Computed values

PrNiGa intermetallic in Pnma | DFT-r2SCAN | states at the Fermi level per eV per atom of its element (Pr 5d): 0.67 | states at the Fermi level per eV per atom of its element (Ni 3d): 0.57 | states at the Fermi level per eV per atom of its element (Ga 4s): 0.024 | states at the Fermi level per eV per atom of its element (Ga 4p): 0.52
Pd4Au4Zn intermetallic in I4/mmm | DFT-r2SCAN | states at the Fermi level per eV per atom of its element (Pd 4d): 0.36 | states at the Fermi level per eV per atom of its element (Au 5d): 0.11 | states at the Fermi level per eV per atom of its element (Zn 3d): 0.005
Sr3LaAl8 intermetallic in P3m1 | DFT-r2SCAN | states at the Fermi level per eV per atom of its element (La 5d): 0.82 | states at the Fermi level per eV per atom of its element (La 4f): 0.093 | states at the Fermi level per eV per atom of its element (Sr 4d): 0.48 | states at the Fermi level per eV per atom of its element (Al 3p): 0.34
BaCa2Pd2 intermetallic in C2/m | DFT-r2SCAN | states at the Fermi level per eV per atom of its element (Ba 5d): 0.63 | states at the Fermi level per eV per atom of its element (Ca 3d): 0.34 | states at the Fermi level per eV per atom of its element (Pd 4d): 0.081
Ca3Ag4Sn7 intermetallic in C2/m | DFT-r2SCAN | states at the Fermi level per eV per atom of its element (Ca 3d): 0.25 | states at the Fermi level per eV per atom of its element (Ag 4d): 0.057 | states at the Fermi level per eV per atom of its element (Sn 5s): 0.066 | states at the Fermi level per eV per atom of its element (Sn 5p): 0.38
MgPdGa6 intermetallic in C2/m | DFT-r2SCAN | states at the Fermi level per eV per atom of its element (Pd 4d): 0.13 | states at the Fermi level per eV per atom of its element (Ga 4s): 0.076 | states at the Fermi level per eV per atom of its element (Ga 4p): 0.27
HfAgAuIn intermetallic in F-43m | DFT-r2SCAN | states at the Fermi level per eV per atom of its element (Hf 5d): 0.69 | states at the Fermi level per eV per atom of its element (Ag 4d): 0.031 | states at the Fermi level per eV per atom of its element (Au 5d): 0.093 | states at the Fermi level per eV per atom of its element (In 5s): 0.018 | states at the Fermi level per eV per atom of its element (In 5p): 0.19
VRh5 intermetallic in Cmmm | DFT-r2SCAN | states at the Fermi level per eV per atom of its element (V 3d): 0.42 | states at the Fermi level per eV per atom of its element (Rh 4d): 0.70
YMgInAl in Pmmm | DFT-r2SCAN | states at the Fermi level per eV per atom of its element (Y 4d): 0.55 | states at the Fermi level per eV per atom of its element (In 5s): 0.020 | states at the Fermi level per eV per atom of its element (In 5p): 0.22 | states at the Fermi level per eV per atom of its element (Al 3p): 0.21
copper aluminum sulfide (CuAl2S4) in Fd-3m | DFT-r2SCAN | states at the Fermi level per eV per atom of its element (Cu 3d): 1.08 | states at the Fermi level per eV per atom of its element (Al 3p): 0.030 | states at the Fermi level per eV per atom of its element (S 3p): 0.60
samarium rhodium germanide (Sm2Rh3Ge) in R-3m | DFT-r2SCAN | states at the Fermi level per eV per atom of its element (Sm 5d): 0.45 | states at the Fermi level per eV per atom of its element (Rh 4d): 0.41 | states at the Fermi level per eV per atom of its element (Ge 4s): 0.046 | states at the Fermi level per eV per atom of its element (Ge 4p): 0.40
CaSc2MgZn4 intermetallic in R-3m | DFT-r2SCAN | states at the Fermi level per eV per atom of its element (Ca 3d): 0.50 | states at the Fermi level per eV per atom of its element (Sc 3d): 0.95 | states at the Fermi level per eV per atom of its element (Zn 3d): 0.009